DFT results

Task: estimate the GAM result for ordered Ga$_{0.25}$Al$_{0.75}$P [Pmm2] (-0.75% biaxial strain in the (100) plane).
Answer: frequency of the lowest Γ-point optical mode (negative values denote imaginary frequencies) 100.3 1/cm, direction-averaged optical dielectric constant 7.779 and n$_{avg}$ (long-wavelength limit, mean over directions) 2.789

Task: estimate the PBEsol result for Ni$_2$Co$_4$Al$_3$ [P$\bar{3}$m1].
Answer: electronic density of states near the Fermi level (within about 0.2 eV) 1.214 states/eV per atom, spin polarization P close to the Fermi level -62.60 %, Voigt–Reuss–Hill shear modulus 49.47 GPa, Hill Young's modulus E$_H$ 136.3 GPa, elastic tensor component C$_{11}$ 336.8 GPa and elastic tensor component C$_{12}$ 125.3 GPa